orthorhombic Ti4GaC2 (Cmcm) by r²SCAN -> density of electronic states g(E) within roughly 0.4 eV on either side of the Fermi level 0.484 states/eV per atom
BaCuGa3 (I4mm), neutral H interstitial, 25-atom cell by PBEsol -> density of electronic states g(E) within roughly 0.4 eV on either side of the Fermi level 0.418 states/eV per atom
rhombohedral AuAg12Sn6 (R-3) by HSE06 -> density of electronic states g(E) within roughly 0.4 eV on either side of the Fermi level 0.255 states/eV per atom
tetragonal CaCuPtGe2 (I-4m2), neutral Pt on the Ge site, 25-atom simulation cell by optB88-vdW -> density of electronic states g(E) within roughly 0.4 eV on either side of the Fermi level 0.437 states/eV per atom
Y2PdAg (P4/mmm), neutral Y interstitial, 32-atom cell by TASK -> density of electronic states g(E) within roughly 0.4 eV on either side of the Fermi level 0.581 states/eV per atom
orthorhombic Sc2RhGa8 (Cmmm), Hf dopant on a Sc site, 1 of 6 replaced by BEEF-vdW -> density of electronic states g(E) within roughly 0.4 eV on either side of the Fermi level 0.331 states/eV per atom
hexagonal Ba4PdCuZn2 (P-6m2), Ga dopant on a Zn site (next to 3 Pd), 1 of 8 replaced by PBEsol -> density of electronic states g(E) within roughly 0.4 eV on either side of the Fermi level 0.845 states/eV per atom
Ge6C (R3m), neutral Ge vacancy (site 8 of 12), 42-atom cell by PBEsol -> density of electronic states g(E) within roughly 0.4 eV on either side of the Fermi level 0.194 states/eV per atom
hexagonal Mg15Si (P-6m2) by LDA -> density of electronic states g(E) within roughly 0.4 eV on either side of the Fermi level 0.363 states/eV per atom
L12 Ni3Ge, Mo dopant on a Ge site, dopant: Mo, 25% by LDA -> density of electronic states g(E) within roughly 0.4 eV on either side of the Fermi level 0.701 states/eV per atom
tetragonal Ba2AuSb (P4/mmm), Sr dopant on a Ba site, dopant: Sr, 12.5% by HISS -> density of electronic states g(E) within roughly 0.4 eV on either side of the Fermi level 0.279 states/eV per atom
Y4GeBiSe2 (P2/m) by vdW-DF3-opt2 -> density of electronic states g(E) within roughly 0.4 eV on either side of the Fermi level 0.291 states/eV per atom
rhombohedral PtAgBi2O6 (R3) by PBEsol (remark: doubtful: the average over energy may be far from the value at the Fermi level itself, and can even change the other way) -> density of electronic states g(E) within roughly 0.4 eV on either side of the Fermi level 0.306 states/eV per atom
tetragonal WVO4 (I4_1md) by PBEsol -> density of electronic states g(E) within roughly 0.4 eV on either side of the Fermi level 0.399 states/eV per atom, modulus of rigidity (Hill average) 112.2 GPa, isotropic Young's modulus in the Voigt–Reuss–Hill (VRH) scheme 294.3 GPa, elastic stiffness constant C11 494.7 GPa, elastic stiffness constant C12 121.3 GPa, elastic stiffness constant C13 184.7 GPa
trigonal Nb3AlC2N2 (P3m1), neutral Al on the Nb site (next to 1 C and 3 N), 32-atom simulation cell by PBEsol -> density of electronic states g(E) within roughly 0.4 eV on either side of the Fermi level 0.353 states/eV per atom
tetragonal La5Ga2Sn (I4/mcm) by r²SCAN -> density of electronic states g(E) within roughly 0.4 eV on either side of the Fermi level 0.979 states/eV per atom
rhombohedral IrNiSi4 (R-3m), Sb dopant on a Si site (4-fold site), 1 of 16 replaced by rev-vdW-DF2 -> density of electronic states g(E) within roughly 0.4 eV on either side of the Fermi level 0.270 states/eV per atom
monoclinic Al2AsSb (Cm), neutral Al vacancy (next to 1 Al, 2 As and 4 Sb), 32-atom simulation cell by r²SCAN -> density of electronic states g(E) within roughly 0.4 eV on either side of the Fermi level 0.301 states/eV per atom
cubic Fe2Al3Si (Fd-3m), In dopant on a Fe site, 1 of 8 replaced by rMS-RPBEl (remark: doubtful: the average over energy may be far from the value at the Fermi level itself, and can even change the other way) -> density of electronic states g(E) within roughly 0.4 eV on either side of the Fermi level 0.487 states/eV per atom
2H-TaSe2 (P6_3/mmc), Sb dopant on a Se site, dopant: Sb, 2.78% by MS0 (remark: doubtful: the cells may differ in a second way, such as a distortion that only some of them made, so their differences needn't come from the stated change) -> density of electronic states g(E) within roughly 0.4 eV on either side of the Fermi level 0.581 states/eV per atom
trigonal Y9In3N2 (P-3m1), Sn dopant on an In site (site 2 of 2), 1 of 6 replaced by SCAN+rVV10 -> density of electronic states g(E) within roughly 0.4 eV on either side of the Fermi level 0.725 states/eV per atom
trigonal Nb6InS8 (P3), neutral S on the Nb site (site 1 of 2), 30-atom simulation cell by HSE06 -> density of electronic states g(E) within roughly 0.4 eV on either side of the Fermi level 0.222 states/eV per atom
cubic Ni2As (Fm-3m), Fe dopant on a Ni site, 1 of 16 replaced by HSE06 (remark: doubtful: the cells may be in different spin or electronic states, so their differences needn't come from the stated change) -> density of electronic states g(E) within roughly 0.4 eV on either side of the Fermi level 0.319 states/eV per atom
cubic Ti2WNi (Fm-3m), neutral Ti vacancy, 32-atom simulation cell by HSE06 -> density of electronic states g(E) within roughly 0.4 eV on either side of the Fermi level 0.571 states/eV per atom
CoPt7 (Fm-3m) by r²SCAN -> density of electronic states g(E) within roughly 0.4 eV on either side of the Fermi level 0.978 states/eV per atom, DOS spin polarization near EF -15.36 %, largest atomic spin magnetic moment 2.353 μB, enthalpy of mixing ΔH_mix with respect to pure Fm-3m cobalt and Fm-3m platinum -86.58 meV per atom
tetragonal Nb3WMo4 (P4/mmm), Ta dopant on a Mo site (8-fold site), dopant: Ta, 12.5% by r²SCAN -> density of electronic states g(E) within roughly 0.4 eV on either side of the Fermi level 0.599 states/eV per atom
La2PdNi3As4 (P-4m2) by PBEsol -> density of electronic states g(E) within roughly 0.4 eV on either side of the Fermi level 0.469 states/eV per atom
tetragonal HfRhPtZn (I-4m2), Ni dopant on a Pt site, 1 of 8 replaced by HSE06 -> density of electronic states g(E) within roughly 0.4 eV on either side of the Fermi level 0.240 states/eV per atom
Y5AgZn2 (Fmmm), neutral Zn-on-Ag antisite, 32-atom cell by r²SCAN -> density of electronic states g(E) within roughly 0.4 eV on either side of the Fermi level 1.030 states/eV per atom
tetragonal Sr2PtZn7 (P-4m2) by PBEsol -> density of electronic states g(E) within roughly 0.4 eV on either side of the Fermi level 0.457 states/eV per atom
tetragonal CaPtSiGe2 (I4mm), Sc dopant on a Ca site, 1 of 5 replaced by LDA -> density of electronic states g(E) within roughly 0.4 eV on either side of the Fermi level 0.322 states/eV per atom
hexagonal WNbS4 (P-6m2) by r²SCAN -> density of electronic states g(E) within roughly 0.4 eV on either side of the Fermi level 0.366 states/eV per atom